Simulation summary

an isolated pair of neutral Sr and In atoms, lowest electronic state found, spin-unrestricted by scalar-relativistic MP2 (remark: unlike r2SCAN's) => net number of unpaired spins at a separation of 0.4 Å 1
aqueous-phase scission of the germanium–silicon bond in GeH(SiH3)F-SiH3 (a molecular model for SiGe) by the F⁻ ion, 3 additional explicit water molecules, 1 M etchant, direct pathway without an adduct, not the lowest path found by ωB97M-V/SMD//B3LYP-D4 (remark: this method missed its lab check; rough, as a constrained structure stands in for a saddle; ωB97M-V's barriers for Ge and SiGe are far above those from measured etch rates) => Gibbs energy of activation at 25 °C taken as the largest increase from the reactants or any preceding minimum 143.3 kJ/mol